Within r²SCAN, a Zn atom (neighbours O at 1.98, 1.99, 1.99 and 2.04 Å; nearest metal Zn at 2.71 Å; 2.05 Å from the defect) at an O vacancy (charge +2; the missing O was bonded to 4 Zn; nearest metals Zn at 1.7 Å, Zn at 2.1 Å, Zn at 2.9 Å, Zn at 2.9 Å and Zn at 3.0 Å) in non-crystalline In-Zn oxide of metal composition In:Zn = 1:5 (remark: not checked against measurements; a learned potential made the glass; without the cell's charged background, about 0.2 eV higher per unit of positive charge; with the core hole its sign may differ) is found to have an initial-state Zn 1s core-level binding energy shift relative to the Zn average in the defect-free film of 0.08 eV and an initial-state contribution to the Zn 1s binding energy shift, referenced to the same atom with no defect present of 0.29 eV.
Within LAK on r2SCAN geometries, an O atom (bonded to 2 In and 1 Zn; 2.39 Å from the defect) at interstitial H (charge +1; as a hydroxyl; nearest metals Ga at 2.4 Å, In at 2.6 Å, In at 2.7 Å, In at 3.0 Å and Ga at 3.3 Å) in amorphous phase of In-Ga-Zn-O with 2:2:1 cation stoichiometry (remark: such values missed their lab check; a learned potential made the glass; includes a lasting rearrangement of the glass) is found to have a ¹⁷O quadrupolar coupling constant C_Q of 5.63 MHz.
interstitial H in amorphous InGaZnO4 (cooling rate of 3 × 10¹² K/s) (sample #3, 168 atoms) was studied in HSE06 (relaxed in HSE06) (remark: a learned potential made the glass; the activation energy is too high, to judge by measurements), where its migration energy for long-range transport measured from the global-minimum site, charge state +1 equals 1.21 eV.
Within B3LYP-D4/C-PCM with no outer waters, [RuO4]- in aqueous media (tetrahedral, doublet) is found to have a harmonic frequency of the highest-energy normal mode of 906 cm^-1.
boron at the coincidence-lattice interface of iridium (111) with the titanium-terminated (111) face of TiN (1 solute per 1.02 nm², 16:13 surface unit cell match, twist angle 13.9°, TiN strain 0.8% and 0.8%) was studied in r²SCAN (remark: not checked against measurements; an idealized interface, with no sites tried inside the TiN; the conductor would break within itself first), where its interstitial-solute segregation energy to the Ir fracture surface from bulk iridium (negative for favorable segregation) equals -1.39 eV.
e + GeHBr2 → Br + GeHBr+ + 2e (dissociative ionization, gas phase) was studied in ωB97M-V//ωB97X-D3(BJ) (remark: not checked against measurements), where its minimum energy thermochemically required for the reaction at 0 K equals 11.10 eV.
An O atom (bonded to 2 In and 1 Ga at 1.80 to 2.19 Å) in amorphous In-Ga-Zn oxide (In:Ga:Zn = 2:1:1) (defect-free, quenched sample 1) was studied in LAK on r2SCAN geometries (remark: such values missed their lab check; a learned potential made the glass), where its ¹⁷O quadrupolar coupling constant C_Q equals 5.07 MHz.
Within r²SCAN, Rh6Sn4B in P6_3/mmc, hexagonal (r2SCAN-relaxed structure) is found to have a specific Sharvin conductance, (0001) plane of 0.290 ×10¹⁵ S/m², a specific Sharvin conductance, (10-10) plane of 0.176 ×10¹⁵ S/m², a specific Sharvin conductance, (11-20) plane of 0.177 ×10¹⁵ S/m² and a specific Sharvin conductance, (10-11) plane of 0.188 ×10¹⁵ S/m².
Within HISS, a native Si interstitial (Si_i) in β-Si3N4 in P6_3/m, hexagonal (spin magnetic moments of 1 and 0 μB in charge states +1 and 0, respectively) (remark: the spin is unsure) is found to have a mass-weighted displacement ΔQ between charge states +1 and 0 of 3.42 amu^½ Å and a largest single-atom relaxation between charge states +1 and 0 of 0.47 angstrom.
Within r²SCAN, Y2Mo3Si4 in P21/c (r2SCAN structure, axes c < a < b) is found to have a mean Fermi velocity vF of 2.46 ×10⁵ m/s.
dissociative electron capture by gaseous AlCl2(PH3) to form the AlCl2⁻ anion and neutral PH3 was studied in CCSD(T)//ωB97X-D3(BJ) (remark: not checked against measurements), where its minimum energy thermochemically required for the reaction at 0 K equals -1.83 eV.
The band of the Si-P stretch of PH2 bonded to Si (mixed with the motion of the slab's own bonds; one mode per cell) at the reacting site after the step PH3(g) → PH2* + H* (at the two atoms of one dimer (bare Si and bare Ge)) on clean Si(001)-(2×1) surface (in-plane cell area of 2.4 nm²) was studied in rev-vdW-DF2 (remark: not checked against measurements; the product may have lower forms), where its absolute IR intensity A per cell (E-field perpendicular to the surface) equals 2.3 km/mol.
Within RPBE//rev-vdW-DF2, the dissociation of adsorbed CH2C into adsorbed CHC and H on Cu(111) (remark: not checked against measurements) is found to have an energy change of the surface reaction, each species adsorbed on its own of 0.51 eV.
the gas-phase dissociative ionization e⁻ + BMe3(NCMe) → BMe3 + MeCN⁺ + 2 e⁻ (NCMe: acetonitrile) was studied in B2GP-PLYP-D3(BJ)//ωB97X-D3(BJ) (remark: not checked against measurements), where its minimum energy thermochemically required for the reaction at 0 K equals 12.19 eV.
MoO2Br2* → MoO2Br* + Br* on the Mo/N-terminated β-Mo2N(001) surface was studied in harmonic transition-state theory on optB88-vdW//rev-vdW-DF2 (remark: the same calculation in rev-vdW-DF2 missed its lab check on barriers; it probably has a faster way to split), where its log10 of the forward rate constant in s⁻¹ at 200 °C equals 10.9, its log10 of the forward rate constant in s⁻¹ at 300 °C equals 11.2, its log10 of the forward rate constant in s⁻¹ at 400 °C equals 11.4, its lg(k_rev/s⁻¹) at 300 °C, site-normalised, unit coverages equals 11.3 and its log10 of the reactive sticking coefficient at 300 °C equals 0.0.
Li2La2Si3 in Cmcm, orthorhombic (structure optimized with r2SCAN, axes chosen so that b > c > a) was studied in r²SCAN, where its mean Fermi velocity vF equals 4.24 ×10⁵ m/s.